Computed values

## AlIn2As3 (I-4m2, #119), (116) facet, AlIn2As3-terminated, with AlIn2As3 beneath, from the bulk band edges
r2SCAN+rVV10 results
electron affinity: 4.37 eV

## zinc titanium nitride (P3m1, #156), (11-20) facet, ZnTiN2-terminated, with ZnTiN2 beneath, from the bulk band edges
HSE06 results
ionization potential: 4.84 eV

## Bi4Ni4Hf3 (I-42m, #121), vacant Ni site, in the growth regime where the defect forms most readily
r2SCAN with HSE06 band edges results
formation energy with Fermi level at valence band top (charge 0): 0.73 eV

## Nb3Bi2S6 (P63/mcm, #193)
r²SCAN results
nearest neighbours (Nb–S): 2.47 Å
nearest neighbours (Bi–S): 2.82 Å

## SnIn4MnS8 (R3m, #160), (02-21) facet, terminated by Sn (out of In2Sn), with In, 2 S (out of 3 S) and Mn beneath
r²SCAN results
work function: 4.85 eV

## monoclinic hafnium oxide (P21/c, #14), Li at an interstitial site paired with O-site N
PBE0 results
remark: N_O–Li_i(+5) may not be converged
binding energy (positive if they attract) (N_O(+4) + Li_i(+1) → N_O–Li_i(+5)): -0.36 eV

## scandium(III) sulfide (Fddd, #70), (001) facet, ScS2-terminated, with Sc2S2 beneath
r²SCAN results
outer atoms move out from slab middle (S): 0.04 Å
outer atoms move out from slab middle (Sc): -0.25 Å

## RuNiLaB2 (I-4m2, #119), (101) facet, terminated by a half layer of La, with Ni beneath
r²SCAN results
work function: 2.41 eV

## Mg6Se5S (C2/m, #12), Mg-site Li, 8j site at (0.24, 0.34, 0.75)
DD-RSH-CAM results
remark: further charges may be stable
transition level above valence band (0/-1): 0.14 eV
transition level below conduction band (0/-1): 3.10 eV

## YAlSi (Cmcm), (130) surface, ending in Si over Y
r²SCAN results
surface energy: 1.10 J/m2

## La3Pd4Zn4 (Immm), (011) surface, ending in LaZn over Pd
r²SCAN results
outer atoms move out from slab middle (Zn): -0.17 Å
outer atoms move out from slab middle (La): -0.07 Å

## C13H12Br2N4OPb (P-1, #2)
r2SCAN+rVV10 results
volume: 11.3 Å³/atom